Simulation summary

Compound	Symmetry	Method	Volume [Å³ per atom]
GaPON2	Cc	HSE06	12.6
WCs2Se4	Pnma	r²SCAN+rVV10	36.1